RPBE//r2SCAN+rVV10 predicts that the etch step (*O)SiF3 + HF(g) + HF(g) → *OH + HF(g) + SiF4(g) (HF breaking the last Si-O back bond, with a second HF as the proton's relay; once the site has reacted with 2 HF) on amorphous SiO2 with 4.1 OH per nm² (at a site where one Si atom starts bonded to F at 1.56, F at 1.57, F at 1.57, O at 1.60 Å, 1.45 nm² cell) (remark: not checked against measurements; a better way to the gas may need less; one patch of a glass that a learned potential made; one site of one small amorphous model; the surface is metastable, as it has a lower form) has an energy to desorb both gaseous products of 0.14 eV. ωB97M-V//r2SCAN+rVV10 gives the etch step *Al + *OH + HF(g) + NH3(g) → *Al-F + H2O(g) + NH3(g) (HF turning OH into H2O, with NH3 as the proton's relay) on hydroxyl-terminated α-Al2O3(0001) with 15.3 bridging OH groups per nm² (simulation cell with a 1.37 nm² cross-section parallel to the surface) (remark: not checked against measurements; a better way to the gas may need less; a surface atom is also pulled from its site) an energy to desorb both gaseous products of 1.64 eV. HSE06-D3(BJ)//r2SCAN+rVV10 gives the etch step *Ga + *OH + HF(g) + H2O(g) → *Ga-F + H2O(g) + H2O(g) (HF turning OH into H2O, with H2O as the proton's relay) on GaAs(110), with one OH on each top Ga and one H on each top As (simulation cell with a 1.35 nm² cross-section parallel to the surface) (remark: not checked against measurements; a better way to the gas may need less; the surface is metastable, as it has a lower form) an energy to desorb both gaseous products of 1.44 eV. HSE06-D3(BJ)//r2SCAN+rVV10 gives the etch step *Hf + *OH + HF(g) + NH3(g) → *Hf-F + H2O(g) + NH3(g) (HF turning OH into H2O, with NH3 as the proton's relay) on hydroxylated m-HfO2(-111) with 2.3 terminal and 2.3 bridging OH plus 2.3 H2O per nm² (simulation cell with a 1.31 nm² cross-section parallel to the surface) (remark: not checked against measurements; a better way to the gas may need less; the product is barely a minimum) an energy to desorb both gaseous products of 1.74 eV.